## amorphous oxide of In and Ga in the atomic ratio 1:5, O atom (bonded to 3 Ga at 1.85 to 1.89 Å), melt-quench model no. 6, without defects
LAK on r2SCAN geometries results
remark: such values missed their lab check; a learned potential made the glass
quadrupole coupling C_Q of ¹⁷O: 6.22 MHz

## monoclinic HfO2 (space group P21/c), nearest-neighbor H_i–Sn_Hf pair, spin state with total moment 0 μB for defect charge -1 and 1 μB for defect charge -2, metastable form of the defect at charge -2
DD-r2SCAN results
remark: one charge is never the lowest (negative U); the pair isn't bound at some charges; from an extrapolated curve; such barriers missed their lab check, and real ones can be far lower
classical capture barrier from the configuration-coordinate curves (electron capture at charge -1): 0.03 eV
Marcus capture barrier (electron capture at charge -1): 0.05 eV

## short-circuited TiN(111)/wz-Al0.67Sc0.33N(0001)/TiN(111) heterostructure with each electrode terminated by its Ti plane, 8 cation planes thick, ordered alloy with zigzag chains of the rarer cation, rock-salt TiN strained to fit the film, single domain, with Ga in place of all the outermost cations at its top interface, polarized away from the top interface, planes counted from the interface that the polarization points away from
r2SCAN+rVV10 results
remark: not checked against measurements; the electrode is strained by up to 5.6%; an interface reacted
density of states at the Fermi level in cation plane 7: 0.0063 per eV per cation
density of states at the Fermi level in cation plane 8: 0.022 per eV per cation

## substitutional Pd on the Ta site in amorphous Ta40W35Si25, avg. over sites
PBEsol on r2SCAN geometries results
remark: not checked against measurements; a learned potential made the glass; only 2 sites gave a value; sites were chosen for an easy hop of the host's atom
binding energy to a neighbouring Ta vacancy (positive if they attract): 0.11 eV
barrier to hop into a neighbouring Ta vacancy: 0.48 eV
activation energy of the vacancy hop relative to Ta's own (barrier difference less binding): -0.51 eV

## wurtzite ZnO (space group P63mc), Ag on Zn's site next to Al on Zn's site, charge +1, spin 1/2, about C1 symmetry, nucleus: Al with 4 O at 1.75 to 1.79 Å, part of the defect, 3.46 Å from the atom with the most spin
PBEsol on HSE06 geometries results
quadrupole coupling eQVzz/h of ²⁷Al: -3.13 MHz
net spin on the atom (in its Voronoi cell): 0.000 electrons

## antipolar orthorhombic (Pbca) HfO2 with Ca on 3.12% of the cation sites and Nb on 6.25% of the cation sites, stress-free, one quasi-random Hf29Nb2CaO64 cell
GGA-PBEsol results
remark: not checked against measurements
shortest edge of the pseudocubic cell: 4.989 Å
middle edge of the pseudocubic cell: 5.049 Å
longest edge of the pseudocubic cell: 5.218 Å

## anion-substituted t-phase ZrO2 (P42/nmc) with 1.56% N and 1.56% H on anion sites, σ = 0, Zr32O62NH supercell
HSE results
remark: the same calculation in r2SCAN+rVV10 missed its lab check
mean static permittivity (at fixed strain): 50.6
lowest principal static permittivity (at fixed strain): 18.9
middle principal static permittivity (at fixed strain): 63.7
highest principal static permittivity (at fixed strain): 69.2

## the reaction RhF6* → RhF5* + F* on Si-terminated MnP-type RhSi(011) (axes b < a < c) precovered with 7.6 Cl per nm², 1.58 nm² cell
optB88-vdW//rev-vdW-DF2 results
remark: the same calculation in rev-vdW-DF2 missed its lab check on clean surfaces' barriers; the layer rearranges into a higher form than its reference, and a lower one may exist; an adsorbed state may be short-lived; it may split as it lands
activation barrier from the adsorbed reactant: 0.22 eV

## non-crystalline In–Ga–Zn oxide with [In]:[Ga]:[Zn] = 1:3:6, O atom (neighbours Ga at 1.88 Å (which has 4 O), Ga at 1.90 Å (3 O), Ga at 1.94 Å (4 O); 3.78 Å from the defect) at an O vacancy holding one H (charge 0; as H on metal; the missing O was bonded to 1 Ga and 3 Zn; nearest metals Zn at 1.8 Å, Zn at 2.0 Å, Ga at 2.2 Å, Zn at 2.5 Å and Zn at 3.2 Å)
r²SCAN results
remark: not checked against measurements; a learned potential made the glass; this form is never the stable one in HSE06
isotropic ¹⁷O hyperfine coupling: -148 MHz
principal ¹⁷O hyperfine value (smallest in size): -133 MHz
principal ¹⁷O hyperfine value (middle in size): -133 MHz
principal ¹⁷O hyperfine value (largest in size): -179 MHz

## CH3CH(CH3)OH adsorbed on a (0001) ruthenium surface already carrying 2.5 acetylacetonate groups per square nanometer, 1.59 nm² cell, acac: acetylacetonate
rev-vdW-DF2 results
remark: this method missed its lab check on clean surfaces
adsorption energy (negative if bound): -0.87 eV

## Ar at the Σ5 (310)/[001] symmetric tilt GB in body-centred cubic Mo, areal solute density 1/0.78 nm⁻²
RPBE results
remark: only its sign in r2SCAN was checked against measurements
Rice-Wang change in the work of separation per solute atom (negative if embrittling) (solute at its most stable site on either fracture surface): -6.77 eV

## non-crystalline In–Ga–Zn oxide with [In]:[Ga]:[Zn] = 3:2:1, In atom (bonded to 5 O and 1 H; to 6 O without the defect; 2.23 Å from the defect) at an O vacancy holding two H (charge +2; as one H on metal and a hydroxyl; the missing O was bonded to 3 In and 1 Ga; nearest metals In at 2.1 Å, In at 2.2 Å, Ga at 2.4 Å, In at 2.4 Å and Ga at 3.7 Å)
r²SCAN results
remark: such values missed their lab check, which had only other elements; a learned potential made the glass
quadrupole coupling C_Q of ¹¹⁵In: 194 MHz
field-gradient asymmetry η: 0.84

## gas-phase dissociative ionization e⁻ + GaH2(hmds) → GaH(hmds)⁺ + H + 2 e⁻, hmds: bis(trimethylsilyl)amido
PBE0-D3(BJ)//ωB97X-D3(BJ) results
remark: not checked against measurements
thermochemical threshold energy at 0 K: 9.06 eV

## CH3 adsorbed on Ir(211) precovered with 9.1 CO per nm², 1.09 nm² cell
rev-vdW-DF2 results
net Bader charge on the adsorbate: -0.09 e
work function change on adsorption: -0.05 eV
highest harmonic wavenumber of the adsorbate: 3073 cm-1

## YCoGe2 (space group Cmcm)
GGA-PBEsol results
remark: not checked against measurements
product ρλ of resistivity and mean free path (constant mean free path, along a): 11.3 ×10⁻¹⁶ Ω m²
product ρλ of resistivity and mean free path (constant mean free path, along b): 34.5 ×10⁻¹⁶ Ω m²
product ρλ of resistivity and mean free path (constant mean free path, along c): 9.15 ×10⁻¹⁶ Ω m²
product ρλ of resistivity and mean free path (constant mean free path, averaged over directions): 13.2 ×10⁻¹⁶ Ω m²

## gaseous GaMe(SH), name: methyl(sulfanyl)gallium
G0W0@ωB97X-D3(BJ)//ωB97X-D3(BJ) results
remark: not checked against measurements
binding energy of occupied level 1 (counted from the highest, with levels of like energy grouped): 7.7 eV
binding energy of occupied level 2 (counted from the highest, with levels of like energy grouped): 9.8 eV
binding energy of occupied level 3 (counted from the highest, with levels of like energy grouped): 10.2 eV
binding energy of occupied level 4 (counted from the highest, with levels of like energy grouped): 10.8 eV
binding energy of occupied level 5 (counted from the highest, with levels of like energy grouped): 12.6 eV
binding energy of occupied level 6 (counted from the highest, with levels of like energy grouped): 13.1 eV

## GaAs, point defect Pd_Ga, charge -1, spin 1, about C3v symmetry, nucleus: Pd with 4 As at 2.44 to 2.46 Å, part of the defect and with the most spin
r2SCAN on HSE06 geometries results
remark: transition-metal guests' couplings missed their lab check; the ground state is unsure; sensitive to the k-mesh; the orbital term is left out, and may be large
isotropic ¹⁰⁵Pd hyperfine coupling a: 32.8 MHz
axial ¹⁰⁵Pd hyperfine coupling b (A∥ = a + 2b): 9.49 MHz

## aqueous conversion of [Cr(C6H5O2)(H2O)4]²⁺ (octahedral, quartet, ligand bound by 1 phenolic O and 1 phenolic OH, protonated at coordinated phenolic O) to [Cr(C6H5O2)(H2O)5]²⁺ (octahedral, quartet, ligand bound by 1 phenolic O, protonated at phenolic O), balanced by liquid water; ligand, in any protonation state: catecholate
LC-ωPBE-D3(BJ)/SMD//B3LYP-D4 with no outer waters results
remark: not checked against measurements
standard Gibbs energy change at 25 °C: 3.5 kJ/mol

## Ti/NiAl(110) (single adatom, bare surface)
transition-state theory on RPBE with r2SCAN+rVV10's prefactor results
remark: the same calculation in r2SCAN+rVV10 missed its lab check on barriers
rate per path of hopping in the easiest direction (25 °C): 3e+06 s⁻¹
rate per path of hopping in the easiest direction (100 °C): 6e+07 s⁻¹
rate per path of hopping in the easiest direction (250 °C): 1.8e+09 s⁻¹
rate per path of hopping in the easiest direction (400 °C): 1.2e+10 s⁻¹

## InGaZnO4 (space group P2/m), nearest-neighbor Vac_Ga–W_In pair, cation-ordered structure, In site coordinated by 6 O, average distance 2.19 Å, total magnetic moment 1 μB for q = +1 and 0 μB for q = 0, metastable configuration for q = +1
HISS results
remark: the same atoms are lower as another defect; this method missed its lab check
transition level above valence band (+1/0): 1.44 eV
transition level below conduction band (+1/0): 2.60 eV

## GaF3 in amorphous form, reaction Ga(C2H5)2* + F* + C2H6(g) → Ga(C2H5)3* + HF(g) at a top Ga atom (originally bonded to 5 F), 1.39 nm² slab cell
HSE06-D3(BJ)//r2SCAN+rVV10 results
remark: not checked against measurements; a state may be metastable; one site of one small amorphous model
reaction energy of the ligand's uptake: 1.49 eV

## metathesis reaction MoO2Cl2 + SiF4 → MoO2ClF + SiClF3 in the gas phase
transition-state theory with Eckart tunneling on CCSD(T)//ωB97X-D3(BJ) results
remark: not checked against measurements; its basis overbinds saddles with such heavy atoms, so the barrier is probably too low
log10 of the rate constant in cm³ molecule⁻¹ s⁻¹ (100 °C, high-pressure limit): -30.4
log10 of the rate constant in cm³ molecule⁻¹ s⁻¹ (200 °C, high-pressure limit): -27.0
log10 of the rate constant in cm³ molecule⁻¹ s⁻¹ (300 °C, high-pressure limit): -24.9
log10 of the rate constant in cm³ molecule⁻¹ s⁻¹ (400 °C, high-pressure limit): -23.3

## c-BN, point defect Mg_B, charge +1, spin 1, about C3v symmetry, nucleus: Mg with 4 N at 1.82 to 1.85 Å, part of the defect, 1.85 Å from the atom with the most spin
HSE results
remark: probably depends on the cell's size; the isotropic part lacks core polarization
isotropic ²⁵Mg hyperfine coupling a: 11.0 MHz
axial ²⁵Mg hyperfine coupling b (A∥ = a + 2b): 1.67 MHz

## rutile SnO2, nearest-neighbor N_O–In_Sn pair, charge +3, spin 1/2, about C1 symmetry, nucleus: In with 4 O at 1.97 to 2.23 Å and 1 N at 2.29 Å, part of the defect, 2.29 Å from the atom with the most spin
DD-PBE0 on HSE06 geometries results
quadrupole coupling eQVzz/h of ¹¹⁵In: 320 MHz
net spin on the atom (in its Voronoi cell): 0.019 electrons

## Fe (space group Im-3m), under (123)[11-1] shear, all other stress components relaxed
GGA-PBEsol results
stiffness of the softest long-wavelength acoustic wave (at 17.5% shear strain): 11.1 GPa

## a parallel bilayer of CdI2-type ZnBr2 in AbC BcA stacking, sites lettered from the bottom, anions in capitals
rev-vdW-DF2 results
remark: not checked against measurements; sensitive to the choice of valence shells
energy relative to AbC AbC stacking: 2.56 meV per unit cell
interlayer spacing between the facing atomic planes: 3.267 Å

## reaction Rh(EtCp)(cod)* + O* → Rh(cyclo[C(CHCH3)CHCHCHCH])(cod)* + OH* on Rh(211) precovered with 7.9 O per nm², 1.78 nm² cell, cod: 1,5-cyclooctadiene
harmonic transition-state theory on rev-vdW-DF2 results
remark: this method missed its lab check on clean surfaces' barriers; the layer rearranges into a higher form than its reference, and a lower one may exist; may be too fast, as any rise to the separated fragments isn't counted
log10 of the forward rate constant in s⁻¹ (200 °C, per site at unit coverages): -1.3
log10 of the forward rate constant in s⁻¹ (300 °C, per site at unit coverages): 1.0
log10 of the forward rate constant in s⁻¹ (400 °C, per site at unit coverages): 2.6

## surface step AlI3* + CuI* → AlI4* + Cu* on the Al/Cu-terminated (101) surface of θ-CuAl2
r2SCAN+rVV10//rev-vdW-DF2 results
remark: this method puts whole depositions too far uphill
reaction energy (each species adsorbed separately): 1.11 eV

## amorphous oxide of Ga and Zn in the atomic ratio 2:1, O atom (neighbours Ga at 1.91 Å (which has 3 O), Zn at 1.94 Å (4 O), Zn at 2.11 Å (4 O), Zn at 2.13 Å (4 O); 2.37 Å from the defect) at an O vacancy (charge 0; the missing O was bonded to 2 Ga and 1 Zn; nearest metals Ga at 1.4 Å, Ga at 1.5 Å, Zn at 2.1 Å, Zn at 3.1 Å and Ga at 3.1 Å)
r²SCAN results
remark: not checked against measurements; a learned potential made the glass; with the core hole its sign may differ
initial-state O 1s binding-energy shift (relative to its element's mean in the defect-free film): 0.36 eV
initial-state O 1s binding-energy shift (relative to the same atom without the defect): 0.29 eV

## reaction Pt(CH3)3(Cp)* → Pt(CH3)3* + (Cp)* on Si-terminated PtSi(011) (axes b < a < c) precovered with 5.7 I per nm², slab cell with a surface area of 1.58 nm²
optB88-vdW//rev-vdW-DF2 results
remark: the same calculation in rev-vdW-DF2 missed its lab check on clean surfaces' barriers; the surface itself rearranges; the layer rearranges into a higher form than its reference, and a lower one may exist
activation barrier from the adsorbed reactant: 1.02 eV
energy of the transition state relative to the gas-phase reactant: 0.43 eV

## MoP (space group P-6m2), vacancy-mediated migration of Ni, substituting for P, as a complex with a vacant P site
r²SCAN results
remark: not checked against measurements; an upper bound; activation energies built on it missed their lab check
migration barrier (within the (001) plane): 1.85 eV
upper bound on the migration barrier (in all three dimensions): 3.39 eV
top of the highest hop in which the guest moves (above the lowest guest-vacancy pair): 0.86 eV

## OH-terminated α-cristobalite SiO2(101) with 4.9 OH nm⁻² as single silanols, reaction B-O-H* + Sn(NMe2)4 → B-O-Sn(NMe2)3* + HNMe2 (next cycle's ligand exchange; following O-H* + BCl3 → O-BCl2* + HCl and then O-BCl2* + H2O → O-BCl(OH)* + HCl and then O-BCl(OH)* + H2O → O-B(OH)2* + HCl; the grafted B is bonded to one O of the surface), A_cell = 1.63 nm²
HSE06-D3(BJ)//r2SCAN+rVV10 with a ωB97M-V cluster correction results
remark: not checked against measurements
adsorption energy before reaction (negative if bound): -1.58 eV
reaction energy (from the separated reactants to the separated products): -0.74 eV
reaction energy (from the separated reactants to the adsorbed products, before desorption): -2.31 eV
desorption energy of the gaseous product: 1.57 eV